Computed values

Ti3AlN [Cmcm] / r2SCAN / bulk modulus 156 GPa
LaPd5 [P6/mmm], wavelength: 633, thickness: 10 / PBEsol, for the best-conducting or the mean polarisation (remark: above a zero of ε1 at 0.91 eV that is too damped to count) / energy of the lowest plasmon for the best-conducting or the mean polarisation 7.66 eV
Be2Si2As3P [C2] / r2SCAN+rVV10 / largest acousto-optic figure of merit for longitudinal sound 6.99 10⁻¹⁵ s³/kg / largest Brillouin figure n⁷p²/ρv 120 10⁻⁹ m² s/kg / change of the mean refractive index with pressure -2.14 10⁻³ per GPa / largest stress-optic coefficient 16.4 per TPa
Co7Al3(111) surface [P4/mmm] / r2SCAN / surface energy 2.44 J/m²
Mg3Al2Se6(02-21) surface [R3] / r2SCAN+rVV10 / surface energy 0.63 J/m²
PbLa4Se3 [I4/mmm] / the Boltzmann equation for a metal (r2SCAN, scaled by Ziman's formula, with PBEsol's spin-orbit correction) / phonon-limited resistivity at 77 K by Ziman's formula in r2SCAN, with any correction for spin-orbit coupling 6.95 μΩ cm
Cs2AsTe3 [P2_1/c] / r2SCAN+rVV10 / magnetic moment 0.00 μB per atom
Ba5Cr5O14 [P-3m1] / r2SCAN / shear modulus 52 GPa / Young's modulus 133 GPa
V2Si2O7 [P-1] / r2SCAN / largest atomic moment 1.53 μB / magnetisation 0.00 T / lead of parallel spins over the best other order -5 meV per magnetic atom
Hf6C5 [C2/m] / r2SCAN / volume 13.7 Å³ per atom
Hf2Au(105) surface [I4/mmm] / r2SCAN / work function 3.98 eV
Fe3ZnC [R-3m] / r2SCAN / largest atomic moment 2.42 μB / magnetisation 0.00 T / size of the spin polarisation at Fermi level 0.00 % / lead of parallel spins over the best other order -96 meV per magnetic atom
Ca3N [P-3m1] / PBEsol / bulk modulus 32 GPa
Y6RuSe5 [C2/m] / HSE06 / density 5.78 g/cm³ / energy above competing phases -32 meV/atom
BaAu2O4 [I4_1/a] / r2SCAN+U / density 9.19 g/cm³ / energy above competing phases -227 meV/atom
InS [P6_3/mmc], gap: HSE06, wavelength: 589, thickness: 500 / an independent-particle absorption spectrum with spin-orbit coupling (r2SCAN, with HSE06's shift) / computed height of the onset of absorption above the band gap with spin-orbit coupling 0.09 eV / refractive index at 589 nm with spin-orbit coupling 2.76 / birefringence at 589 nm with spin-orbit coupling 0.235
Zr6MnZn5 [P4/mmm] / r2SCAN / shear modulus 45 GPa / Young's modulus 117 GPa
CuBS2 [I-42d] / HSE06 (remark: without LO-TO splitting) / highest zone-center phonon 690 cm⁻¹
Gd2H4S [R-3m] / HSE06 / computed band gap 2.04 eV
NbV3O8 [Cmmm] / r2SCAN+U / volume 10.4 Å³ per atom
MgAl2Te4 [I-4] / r2SCAN+rVV10 / density 4.33 g/cm³ / energy above competing phases -19 meV/atom / cohesive energy 3.45 eV/atom
Nb3Mo [Fm-3m] / r2SCAN / resistivity at 300 K of a square wire 8 nm wide in r2SCAN, with any correction for spin-orbit coupling 18.5 μΩ cm / Drude lifetime of the electrons at 300 K in r2SCAN, with any correction for spin-orbit coupling 5.7 fs / phonon-limited resistivity at 77 K by Ziman's formula in r2SCAN, with any correction for spin-orbit coupling 1.70 μΩ cm / plasma energy in r2SCAN, with any correction for spin-orbit coupling 8.61 eV / rise of the phonon-limited resistivity with temperature at 300 K in r2SCAN, with any correction for spin-orbit coupling 0.365 % per K / ratio of the highest to the lowest resistivity by direction in r2SCAN, with any correction for spin-orbit coupling 1.00
YInTe3 [R3m] / r2SCAN+rVV10 / magnetic moment 0.00 μB per atom
In2Ga [C2/m] / r2SCAN+rVV10 / volume 23.1 Å³ per atom
Ca2MnS3 [Pnma] / Boltzmann equation in r2SCAN+rVV10 (remark: without scattering by spins) / ratio of the best direction's lattice thermal conductivity to the worst's at 300 K by the Boltzmann equation in r2SCAN 2.16 / lattice thermal conductivity in its worst direction at 300 K by the Boltzmann equation in r2SCAN 1.47 W/(m K) / mean lattice thermal conductivity in r2SCAN with dispersion forces at 300 K 2.24 W/(m K)
Fe3CoB4 [Pm] / r2SCAN / density 7.03 g/cm³ / energy above competing phases 30 meV/atom / cohesive energy 5.68 eV/atom / states at Fermi level 0.41 per eV per atom
DySnO3Cl [C2/m] / HSE06 (remark: 4f levels left out) / computed least direct gap 5.00 eV
BaSbO2Cl [Cmcm] / AMSET (on HSE06's bands) / mobility of electrons in the photodiode 10.7 cm²/(V s) / mobility of holes in the photodiode 2.1 cm²/(V s)
Ba2S [P4/nmm], (001) surface / r2SCAN / work function 2.17 eV
CdZnSi2P4 [I-42m] / HSE06 / computed least direct gap 1.42 eV
NaIn2Ga(110) surface [Pnma] / r2SCAN+rVV10 / work function 3.82 eV
chalcopyrite CuInS2 [I-42d] / HSE06 / computed band gap 1.22 eV; vs lab value: band gap = 1.5 eV (chalcopyrite)